one W atom adsorbed on the Ta(110) slab with an applied equibiaxial tensile strain of 1.5% by r²SCAN+rVV10 → closest Ta separation at the diffusion saddle point (lowest-barrier hop) 2.43 Å, vertical distance above the clean surface's outermost atom at the saddle of the minimum-barrier hop 1.80 Å, net Bader charge at the saddle point of the lowest-energy hopping path -0.59 e, Hirshfeld spin moment (absolute value) of the diffusing adatom at the top of the lowest hopping barrier 0.53 μ_B